DFT results

According to one-shot HSE06 on r²SCAN+rVV10 orbitals and geometries, a freestanding (001)-oriented film of θ-phase Al2O3 (C2/m, 4 cation layers thick) (Miller indices referred to a 11.8 × 2.9 × 5.6 Å cell, clean surface) (remark: this method missed its lab check; it may have no barrier to the lower form; only metastable; the k-mesh can miss a band edge) has an ionisation energy (from the bulk band edge, face with the higher vacuum level) of 10.73 eV and an ionisation energy (from the bulk band edge, face with the lower vacuum level) of 8.36 eV. At the r²SCAN+rVV10 level, an antipolar Pbca ZrO2 (211) slab in vacuum (5 cation layers) (Miller indices referred to a 10.1 × 5.3 × 5.1 Å cell, under -3% biaxial strain, clean surfaces) (remark: not checked against measurements; the k-mesh can miss a band edge) shows an ionisation energy (mean of both faces) of 7.00 eV, an electron affinity (mean of both faces) of 2.63 eV and a computed band gap (counting any surface states) of 4.4 eV. At the r²SCAN+rVV10 level, a free-standing (0001) film of 6 cation layers cut from wurtzite (P63mc) ZnO (2×2 cell, with 4 × (Cl⁻ added on the positive face and H⁺ added on the negative face) per 36 Å² cell) (remark: the same calculation in HSE06 missed its lab check; some molecules are loosely bound and turn easily; sensitive to the arrangement of H; the k-mesh can miss a band edge) shows an ionisation energy (from the bulk band edge, polarization's positive face) of 7.34 eV and an ionisation energy (from the bulk band edge, polarization's negative face) of 4.20 eV. At the one-shot HSE06 on r²SCAN+rVV10 orbitals and geometries level, a Pca2_1 HfO2 (111) slab in vacuum (2 cation layers) (top and bottom surfaces each losing 4 O per 45 Å² cell and gaining 2 F per O lost, polar direction c) (remark: this method missed its lab check; it may have no barrier to the lower form; only metastable; the k-mesh can miss a band edge) shows an ionisation energy (from the bulk band edge, polarization's positive face) of 10.57 eV and an ionisation energy (from the bulk band edge, polarization's negative face) of 10.99 eV.